Simulation summary

Ta substituting for Ti at the (011) twin boundary in C54 TiSi$_2$, 0.88 solute atoms per nm², axes named a < b < c / r2SCAN (remark: not checked against measurements; the solute's site lies off the boundary plane) / most-stable-site segregation energy, bulk TiSi$_2$ same-site reference, negative when bound 0.07 eV